First-principles data

PET-OMat-S (machine-learned potential) run on Nb2WRh3Al6 (Cmmm, orthorhombic) finished: transverse speed of sound in a polycrystal = 3.122 km/s, elastic Debye temperature = 421.3 K
MACE-MPA-0 (machine-learned potential) run on ZnAl2SeTe3 (P1, triclinic) finished: bulk modulus = 35 GPa
DFT (PBEsol) run on MgHgSe2 (P1), Au substituting for Hg (site 2 of 2), 12.5% Au finished: calculated gap between filled and empty levels = 0.098 eV
hybrid DFT (HSE06) run on In2Al5P2As5 (Cm), neutral Al vacancy (site 1 of 5), 42-atom cell, from the pure elements (remark: doubtful: it includes the strain energy of another functional's geometry) finished: defect formation energy = 5.26 eV
hybrid DFT (HSE06) run on SrLaNiO4 (I4mm, tetragonal), (100) slab, 9.5 Å thick finished: calculated band gap = 0.00 eV
rVV10 run on PbSnSSe (Pm, monoclinic) finished: hole mass (harmonic mean over directions) = 0.408 m_e, shear modulus (Hill average) = 15.09 GPa, Young's modulus (Hill average) = 39.06 GPa, Poisson's ratio (Hill average) = 0.294
hybrid DFT (HSE06) run on ordered GeS0.125Se0.25Te0.625 (P1, triclinic), Bi dopant on a Te site (site 1 of 5), 1 out of 10 (remark: doubtful: the cells may differ in a second way, such as a distortion that only some of them made, so their differences needn't come from the stated change) finished: calculated widest gap near the Fermi level = 0.375 eV
PET-OMat-S (machine-learned potential) run on Mg2PbS3 (P-3m1, trigonal), (11-20) slab, 3.8 Å thick finished: surface energy = 0.28 J/m²
hybrid DFT (HSE06) run on CdHg4ZnS6 (Cm, monoclinic), (010) slab, 18.4 Å thick finished: surface energy = 0.21 J/m²
PET-OMat-S (machine-learned potential) run on ordered PbSe0.8Te0.2 (Immm, orthorhombic) finished: energy of formation = -0.53 eV per atom
hybrid DFT (HSE06) run on Ga2Al5P5As2 (Cm, monoclinic) (remark: doubtful: it includes the strain energy of another functional's geometry) finished: energy of formation = -0.64 eV per atom
PBEsol+DMFT run on CrPt12Sn3 (P4/mmm, tetragonal), Ir dopant on a Pt site (site 2 of 5), 1 out of 24 finished: largest lasting moment of a d shell in the paramagnet = 3.778 μB, largest instantaneous moment of a d shell = 3.958 μB
hybrid DFT (HSE06) run on TaNb2W2Mo (Amm2, orthorhombic), (010) slab, 6.8 Å thick finished: work function = 4.82 eV
DFT (LDA) run on Ag3Sn (P63/mmc, hexagonal), (0001) slab, 9.5 Å thick finished: density of states within about 0.2 eV of the Fermi level = 0.303 states/eV per atom
r²SCAN+D3(BJ) run on GaAl4P4As (Imm2), (100) surface, 7.8 Å film (remark: doubtful: it includes the strain energy of another functional's geometry) finished: surface energy = 1.11 J/m²
SOGGA run on Sc2SeS (R3m), neutral C interstitial, 52-atom cell, from the pure elements (remark: doubtful: it includes the strain energy of another functional's geometry) finished: defect formation energy = 3.06 eV
PET-OMat-S (machine-learned potential) run on CoPt2Cu (P4/mmm) (remark: without LO-TO splitting) finished: top optical phonon = 232 cm⁻¹
hybrid DFT (HSE06) run on HfZr2Cu (P4/mmm, tetragonal) finished: density of states within about 0.2 eV of the Fermi level = 0.557 states/eV per atom, mean Fermi velocity = 3.383 10⁵ m/s
DFT (r2SCAN) run on La2Cl5At (Pm, monoclinic), neutral At-site vacancy, cell size N_atoms = 32 finished: mean outward shift of the defect site's first shell of neighbours = -0.057 Å, largest shift of a host atom = 0.255 Å
SCAN0 run on CaLaAgSe3 (P21/m), S substituting for Se (next to 1 Ag), 1 in 12 finished: calculated widest gap near the Fermi level = 2.498 eV, calculated gap between filled and empty levels = 2.498 eV
HSE12s run on Sc4S (R-3m, rhombohedral), (10-11) slab, 11.7 Å thick finished: work function = 2.75 eV
MS-B86bl run on SnGe3 (R-3), (11-20) surface, 10.3 Å film (remark: doubtful: it includes the strain energy of another functional's geometry) finished: surface energy = 0.53 J/m²
DFT (PBEsol) run on post-perovskite calcium iridate, (110) slab, 12.1 Å thick (remark: doubtful) finished: net moment = 0.00 μB per atom
r²SCAN+D3(BJ)+SOC run on Au3In2Bi2 (C2/m, monoclinic), (001) slab, 17.2 Å thick finished: calculated band gap = 0.00 eV
vdW-DF2 run on delafossite copper gallium oxide (R-3m, rhombohedral) (remark: doubtful: it includes the strain energy of another functional's geometry) finished: energy of formation = -1.46 eV per atom
DFT (r2SCAN) run on FeAl3Si2 (Pbcn), Ge substituting for Al (10-fold site), 1 in 12 (remark: doubtful) finished: density of states within about 0.4 eV of the Fermi level = 0.244 states/eV per atom
hybrid DFT (HSE06) run on gold (Au) (C2/m, monoclinic), (110) slab, 9.9 Å thick finished: calculated band gap = 0.00 eV [experiment: bulk Au (phase not stated): band gap 0 eV (a metal, no gap)]
DFT (PBEsol) run on InAlNSb (P3m1), (11-20) surface, 7.8 Å film finished: surface energy = 0.22 J/m²
HSEsol run on 24R-silicon carbide, Cl dopant on a C site (site 3 of 8), 3.12% Cl substitution finished: calculated gap between filled and empty levels = 0.000 eV
DFT (PBEsol) run on Fe3Ge2 (R-3m, rhombohedral), (10-11) slab, 16.7 Å thick finished: density of states within about 0.2 eV of the Fermi level = 0.675 states/eV per atom, spin polarisation near the Fermi level = -26.99 %, largest spin moment on one atom = 2.148 μB
HISS run on ordered Rb0.2K0.8F (C2/m, monoclinic) finished: calculated smallest direct gap = 9.093 eV
hybrid DFT (HSE06) run on Sr4SnP (P4/mmm, tetragonal), (101) slab, 8.7 Å thick finished: density of states within about 0.2 eV of the Fermi level = 0.414 states/eV per atom